| Compound | Space group | System | Theory | Result |
|---|---|---|---|---|
| FeGa5 | I4/mcm, #140 | Pt at the Fe position, 1 in 8 | BEEF-vdW | density of states within about 0.4 eV of the Fermi level 0.539 states/eV per atom; spin polarisation near the Fermi level -33.47 %; net spin moment of the cell 7.259 μB; largest spin moment on one atom 1.193 μB |
| CrMn8Ti6V | I4/mmm, #139 | - | DFT-PBEsol | formation energy -0.3 eV per atom |
| AlC3Ta4 MAX phase | - | Pb at the Al position, 12.5% Pb | r²SCAN+SOC | density of states within about 0.4 eV of the Fermi level 0.317 states/eV per atom |
| T′-CuLa2O4 | I4/mmm, #139 | As at the O position (6-fold site), 1 in 20 | r²SCAN+D3(BJ)-ATM | substitution energy 4.9 eV |